First-principles data

Within r²SCAN, the (110) face of Ta-Ag compound Ta<sub>3</sub>Ag<sub>2</sub> (No. 139) (4.7 Å film) (remark: doubtful) is found to have a density of electronic states g(E) within roughly 0.2 eV on either side of the Fermi level of 0.681 states/eV per atom.

Within r²SCAN, a (110)-cut slab of Ni-Fe compound NiFe (about 9 Å thick ({100} on the underlying cubic axes)) is found to have a density of electronic states g(E) within roughly 0.2 eV on either side of the Fermi level of 0.726 states/eV per atom, a spin polarization ratio near the Fermi energy of -63.02 % and a largest on-site spin moment of 3.110 Bohr magnetons.

Within LDA, the (010) face of Ru-Ni-Al compound RuNi<sub>5</sub>Al<sub>6</sub> (No. 65) (12.3 Å film) is found to have a density of electronic states g(E) within roughly 0.2 eV on either side of the Fermi level of 0.514 states/eV per atom.

The (11-20) face of Nb<sub>3</sub>WC<sub>4</sub> (niobium tungsten carbide) (No. 166) (7.8 Å film) was studied in r²SCAN+SOC, where its density of electronic states g(E) within roughly 0.2 eV on either side of the Fermi level equals 0.475 states/eV per atom.

Within r²SCAN, the (100) surface of VRu4Ge3 (I4/mmm) (6.3 Å film) is found to have a density of electronic states g(E) within roughly 0.2 eV on either side of the Fermi level of 0.494 states/eV per atom and a largest on-site spin moment of 0.000 Bohr magnetons.

The (100) face of Ir-Ni compound Ir<sub>8</sub>Ni (No. 139) (8.1 Å film) was studied in N12, where its density of electronic states g(E) within roughly 0.2 eV on either side of the Fermi level equals 1.338 states/eV per atom.

Within HSE12s, the (110) face of Sc<sub>4</sub>Ni<sub>2</sub>GaGe<sub>4</sub> (scandium nickel gallium germanide) (No. 12) (7.6 Å film) is found to have a density of electronic states g(E) within roughly 0.2 eV on either side of the Fermi level of 0.484 states/eV per atom.

Within PBEsol, the Pd-Au-Zn compound Pd<sub>5</sub>Au<sub>2</sub>Zn<sub>2</sub> (No. 12) is found to have a density of electronic states g(E) within roughly 0.2 eV on either side of the Fermi level of 0.455 states/eV per atom, a VRH shear modulus G of 52.14 GPa, a Hill-averaged Young's modulus of 142.4 GPa, a Hill-averaged Poisson ratio of 0.366, a v<sub>L</sub> (polycrystal) of 4.322 km s⁻¹ and an isotropic aggregate V<sub>S</sub> of 1.988 km s⁻¹.

Within LDA, NiV<sub>2</sub>Se<sub>4</sub> (nickel vanadium selenide) (No. 12) is found to have a density of electronic states g(E) within roughly 0.2 eV on either side of the Fermi level of 0.819 states/eV per atom.

Within PBEsol, a (110)-oriented ordered Mg<sub>0.5</sub>Zn<sub>0.5</sub>Sc surface (No. 99) (11.1 Å film) is found to have a density of electronic states g(E) within roughly 0.2 eV on either side of the Fermi level of 1.207 states/eV per atom.

The (11-20) face of Ba-Au-Cu compound Ba<sub>2</sub>AuCu (No. 160) (4.5 Å film) was studied in PBEsol, where its density of electronic states g(E) within roughly 0.2 eV on either side of the Fermi level equals 0.518 states/eV per atom.

The (001) face of Pd-Al compound Pd<sub>2</sub>Al (No. 62) (7.8 Å film) was studied in r²SCAN, where its density of electronic states g(E) within roughly 0.2 eV on either side of the Fermi level equals 0.344 states/eV per atom.

Within PBEsol, the (10-10) surface of La2Cu3Si (P63/mmc) (14.3 Å film) is found to have a density of electronic states g(E) within roughly 0.2 eV on either side of the Fermi level of 0.605 states/eV per atom.

the Cu-Sn compound Cu<sub>5</sub>Sn (No. 65) was studied in r²SCAN+SOC, where its density of electronic states g(E) within roughly 0.2 eV on either side of the Fermi level equals 0.279 states/eV per atom.

Within HISS, the (10-10) face of Y-Pt-Sn compound YPt<sub>2</sub>Sn (No. 194) (7.8 Å film) is found to have a density of electronic states g(E) within roughly 0.2 eV on either side of the Fermi level of 0.517 states/eV per atom.

MnTe2 (P-3m1) was studied in r²SCAN+rVV10, where its density of electronic states g(E) within roughly 0.2 eV on either side of the Fermi level equals 0.396 states/eV per atom, its average electron speed at the Fermi level equals 6.263 10⁵ m/s, its spin polarization ratio near the Fermi energy equals 66.76 %, its VRH shear modulus G equals 13.56 GPa, its Hill-averaged Young's modulus equals 36.04 GPa and its c<sub>11</sub> equals 74.43 GPa.

Within r²SCAN+SOC, the (10-10) surface of In3Sb2 (P-3m1) (8.5 Å film) is found to have a density of electronic states g(E) within roughly 0.2 eV on either side of the Fermi level of 0.389 states/eV per atom.

The (100) face of Ca<sub>4</sub>LaSe<sub>5</sub> (calcium lanthanum selenide) (No. 139) (8.3 Å film) was studied in HSE06 (remark: doubtful), where its density of electronic states g(E) within roughly 0.2 eV on either side of the Fermi level equals 0.248 states/eV per atom.

Within HSE06, the (110) face of Ti-Ir-Cu-Al compound TiIrCuAl (No. 216) (8.5 Å film) is found to have a density of electronic states g(E) within roughly 0.2 eV on either side of the Fermi level of 0.499 states/eV per atom.

Within LDA, the (0001) face of Li<sub>2</sub>ZnSi (lithium zinc silicide) (No. 194) (8.1 Å film) is found to have a density of electronic states g(E) within roughly 0.2 eV on either side of the Fermi level of 0.105 states/eV per atom.

Within HSE06, the (110) face of Ir-Pt compound Ir<sub>5</sub>Pt (No. 123) (5.8 Å film) is found to have a density of electronic states g(E) within roughly 0.2 eV on either side of the Fermi level of 1.005 states/eV per atom.

Within r²SCAN, the (10-10) face of Sc-Co-Ga compound Sc<sub>2</sub>Co<sub>3</sub>Ga (No. 194) (4.3 Å film) is found to have a density of electronic states g(E) within roughly 0.2 eV on either side of the Fermi level of 0.543 states/eV per atom, a spin polarization ratio near the Fermi energy of -28.60 % and a largest on-site spin moment of 1.919 Bohr magnetons.

A (001)-cut slab of ThN (thorium nitride) (about 13 Å thick, with Ti for the outermost Th) was studied in HISS, where its density of electronic states g(E) within roughly 0.2 eV on either side of the Fermi level equals 0.568 states/eV per atom.

Within r²SCAN, the (100) face of Ni-Ag-Zn compound NiAgZn<sub>4</sub> (No. 12) (12.9 Å film) is found to have a density of electronic states g(E) within roughly 0.2 eV on either side of the Fermi level of 0.304 states/eV per atom.